Computed values

Q: What does r²SCAN give for substitutional P on the C site (next to 3 Hf and 3 Ti) in HfWTi2C4 in R-3m, no. 166 (1 of 16 replaced)?
A: The energy of substitution is 1.20 eV.

Q: What does BEEF-vdW give for substitutional Cu on the Mo site in D019 MoIr3 (1 of 6 replaced)?
A: The energy of substitution is 1.47 eV.